{"formula": "Na2AlGaS4", "sg": "I-4", "xc": "r²SCAN+rVV10", "volume per atom [Å³ per atom]": 22.1}
{"formula": "ordered Sn0.5Ge3.5C", "sg": "I-4m2, no. 119", "case": "ε_biax = +2% in the (100) plane", "xc": "DFT-r2SCAN", "lowest optical phonon frequency at Γ (imaginary shown as negative) [cm-1]": 42.32}
{"formula": "InAlAsBi", "sg": "Pmmn", "xc": "PET-OMAD-S (machine-learned potential)", "remark": "doubtful: the cells may differ in a second way, such as a distortion that only some of them made, so their differences needn't come from the stated change", "ΔE_f [eV/atom]": -0.02}
{"formula": "W3MoC4", "sg": "Amm2", "xc": "r²SCAN+SOC", "mean density of states in a window of roughly ±0.2 eV centred on E_F [states/eV per atom]": 0.152}
{"formula": "Ga2Al2N3As", "sg": "P3m1, no. 156", "case": "under an applied pressure of 5 GPa", "xc": "DFT-PBEsol", "remark": "without LO-TO splitting", "highest Γ-point phonon frequency [cm-1]": 691}
{"formula": "NbSeS", "sg": "Pm, no. 6", "xc": "DFT (LDA)", "calculated bandgap energy [eV]": 0.00}
{"formula": "ordered MgSe0.5Te0.5", "sg": "I-42d, no. 122", "case": "under an applied pressure of 1.5 GPa", "xc": "DD-RSH-CAM", "calculated minimum direct band gap [eV]": 3.799}
{"formula": "Sr3Ag2Mg2P4", "sg": "P-3m1, no. 164", "xc": "CAM-B3LYP", "calculated minimum direct band gap [eV]": 3.830}
{"formula": "WVS2Se2", "sg": "P3m1", "xc": "r²SCAN+D3(BJ)", "volume per atom [Å³ per atom]": 19.0}
{"formula": "NbTi2RuN4", "sg": "P3m1, no. 156", "xc": "SOGGA", "mean density of states in a window of roughly ±0.2 eV centred on E_F [states/eV per atom]": 0.668}
{"formula": "InGa3AlSb5", "sg": "Imm2, no. 44", "xc": "optB88-vdW", "remark": "doubtful: it includes the strain energy of another functional's geometry", "ΔE_f [eV/atom]": -0.14}
{"formula": "Hf2NbAg", "sg": "P4/mmm", "xc": "DFT-PBEsol", "volume per atom [Å³ per atom]": 19.2}